Simulation summary

β-Ga2O3 (C2/m) with Mn on 4.17% of the Ga sites (1.6×10²¹ cm⁻³), periodic array of neutral dopants, site beside 6 O, at the undoped r2SCAN lattice, site symmetry m, no spin-orbit coupling | r²SCAN (remark: not checked against measurements; another form is close in energy, and other methods may prefer it) | average position of the lowest minority-spin Mn d state in the conduction band above E_VBM 4.40 eV | lowest minority-spin conduction-band Mn d level, bottom relative to E_VBM 4.15 eV | top of the lowest spin-minority Mn d-derived band in the CB, measured from the VBM 5.00 eV | occupation of the lowest minority-spin Mn d level in the conduction band 0.0 % | Mn weight of the lowest minority-spin Mn d level in the conduction band 83 %